Calculated properties

- BaBi6O4(AsO4)4 (P-1): r2SCAN shortest As–O bond length 1.68 Å, shortest Bi–O bond length 2.14 Å, shortest Ba–O bond length 2.64 Å
- C12H14N2O2S4 (P2_1/c): r2SCAN+rVV10 shortest C–H bond length 1.09 Å, shortest C–O bond length 1.22 Å, shortest C–C distance 1.35 Å, shortest C–N bond length 1.36 Å, shortest C–S bond length 1.64 Å
- Pd12AlBi3 (P4/mmm): r2SCAN shortest Pd–Al bond length 2.72 Å, shortest Pd–Pd distance 2.72 Å, shortest Pd–Bi bond length 2.87 Å
- Cu5In (Cmmm): r2SCAN shortest Cu–Cu distance 2.50 Å, shortest Cu–In bond length 2.68 Å
- YSiF7 (P2_1/c): r2SCAN shortest Si–F bond length 1.69 Å, shortest Y–F bond length 2.16 Å
- SrLaMnFeO6 (Pmma): r2SCAN+U shortest Mn–O bond length 1.89 Å, shortest Fe–O bond length 1.92 Å, shortest La–O bond length 2.46 Å, shortest Sr–O bond length 2.49 Å
- LaEu3V4O16 (C222): r2SCAN shortest V–O bond length 1.71 Å, shortest Eu–O bond length 2.35 Å, shortest La–O bond length 2.45 Å
- C4H12AgNS5 (Cc): r2SCAN+rVV10 shortest C–H bond length 1.09 Å, shortest C–N bond length 1.49 Å, shortest S–S distance 2.05 Å, shortest Ag–S bond length 2.52 Å
- TiNi14Cu (P4/mmm): r2SCAN shortest Ni–Ni distance 2.45 Å, shortest Ni–Cu bond length 2.48 Å, shortest Ti–Ni bond length 2.48 Å
- NaUTiO5 (C2/c): r2SCAN+U shortest Ti–O bond length 1.81 Å, shortest U–O bond length 2.11 Å, shortest Na–O bond length 2.30 Å
- C8H12N2O8Zn (P2_1/c): r2SCAN+rVV10 shortest H–O bond length 0.98 Å, shortest H–C bond length 1.08 Å, shortest C–O bond length 1.25 Å, shortest N–C bond length 1.34 Å, shortest Zn–O bond length 2.10 Å
- Ag6Au2Ga (C2/m): r2SCAN shortest Au–Ga bond length 2.65 Å, shortest Ag–Ag distance 2.77 Å, shortest Ag–Ga bond length 2.79 Å
- Cs3AuIBr (P2_1/m): r2SCAN+rVV10 shortest Au–Au distance 2.81 Å, shortest Cs–Au bond length 3.42 Å, shortest Cs–Br bond length 3.52 Å, shortest Cs–I bond length 3.77 Å
- CaRhCuSi2 (I-4m2): r2SCAN shortest Cu–Si bond length 2.39 Å, shortest Rh–Si bond length 2.39 Å, shortest Ca–Si bond length 3.12 Å
- Mg3Ga2Cl8 (C2/m): r2SCAN+rVV10 shortest Mg–Cl bond length 2.47 Å, shortest Ga–Cl bond length 2.77 Å
- ScCuBeP2 (P3m1): r2SCAN shortest Be–P bond length 2.27 Å, shortest Cu–P bond length 2.27 Å, shortest Sc–P bond length 2.63 Å
- ScNiIn (Pmma): r2SCAN shortest Ni–Ni distance 2.53 Å, shortest Ni–In bond length 2.60 Å, shortest Sc–Ni bond length 2.66 Å
- Ti5Rh4Au (Pmmm): r2SCAN shortest Ti–Rh bond length 2.62 Å, shortest Ti–Au bond length 2.83 Å
- Mg3Pd (P6_3/mmc): r2SCAN shortest Mg–Pd bond length 2.68 Å
- C12H11Cl2MnN5O (Cc): r2SCAN+rVV10 shortest N–H bond length 1.02 Å, shortest C–H bond length 1.08 Å, shortest C–O bond length 1.24 Å, shortest C–N bond length 1.29 Å, shortest C–C distance 1.38 Å, shortest Mn–O bond length 2.15 Å
- Tl2H2Te (R-3m): r2SCAN+rVV10 shortest H–H distance 0.75 Å, shortest Tl–H bond length 2.99 Å, shortest Tl–Te bond length 3.29 Å
- AgBi2F8 (C2/m): r2SCAN shortest Ag–F bond length 2.12 Å, shortest Bi–F bond length 2.18 Å
- RbMgTiBr6 (C2/c): r2SCAN+U+rVV10 shortest Ti–Br bond length 2.59 Å, shortest Mg–Br bond length 2.64 Å, shortest Rb–Br bond length 3.36 Å
- Y8RuGa2 (C2/m): r2SCAN shortest Y–Ru bond length 2.87 Å, shortest Y–Ga bond length 2.94 Å